Computed values

With DFT-r2SCAN, we obtain for an In atom (bonded to 5 O; 3.67 Å from the defect) at interstitial H (charge +1; as a hydroxyl; nearest metals Zn at 2.4 Å, Zn at 2.5 Å, In at 2.6 Å, In at 2.8 Å and Ga at 3.3 Å) in amorphous InGaZnO4 (cooled at 3 K/ps) (remark: not checked against measurements; a learned potential made the glass; without the cell's charged background, about 0.2 eV higher per unit of positive charge; with the core hole its sign may differ) an initial-state In 1s core-level shift (CLS) from the mean In binding energy in the defect-free film of 0.29 eV and an In 1s BE shift (initial state only, same atom, defective minus pristine) of 0.10 eV.